## C10CdMn2O10 (P-1, triclinic)
TASK results
direction-averaged hole mass m_h (harmonic mean): 3.572 mₑ

## Cd7HgS7Se (R3m, rhombohedral)
r2SCAN results
volume per atom: 26.0 Å3/atom